First-principles data

r2SCAN meta-GGA gives CsSc2F7 (space group Cmmm) a volume of 14.9 Å³/atom.
vdW-DF2 predicts that BeHg4Se5 (space group I-4) (under biaxial strain of +1% in the (001) plane) has a volume of 30.3 Å³/atom.
r²SCAN+D3(BJ)-ATM predicts that B3 BeTe has a volume of 22.3 Å³/atom.
r2SCAN meta-GGA predicts that HfZrO4 (space group Pc) has a volume of 11.3 Å³/atom.
SevenNet-0 (machine-learned potential) predicts that NiCu3 (space group Pm-3m) has a volume of 11.6 Å³/atom.
MACE-MPA-0 (machine-learned potential) gives Mg3ZnSe4 (space group P-43m) a volume of 26.3 Å³/atom.
HSE06 hybrid DFT gives Ta6C5 (space group C2/m) (under biaxial strain of +1% in the (001) plane) a volume of 12.0 Å³/atom.
DFT (PBEsol) predicts that FrAu2CuS2 (space group C2/m) has a volume of 28.9 Å³/atom.
r2SCAN meta-GGA gives MgAl2Se2S2 (space group P2) a volume of 23.5 Å³/atom.
DFT-LDA gives Sc2SbAs (space group P4/mmm) a volume of 21.5 Å³/atom.
vdW-DF2 gives Zn2Co2N (space group P4/mmm) a volume of 12.5 Å³/atom.
r2SCAN meta-GGA predicts that BeS (space group P42/mnm) has a volume of 15.1 Å³/atom.
vdW-DF-cx gives LiHfPdAl (space group F-43m) a volume of 15.6 Å³/atom.
WC predicts that MgGa2Se4 (space group I-4) has a volume of 25.3 Å³/atom.
BEEF-vdW gives NiPdZn2As2 (space group P-4m2) ([100] axis strained uniaxially by -0.75%) a volume of 17.0 Å³/atom.
PET-MAD-S 1.6 (machine-learned potential) gives ZrAl2Si2 (space group P-3m1) a volume of 18.2 Å³/atom.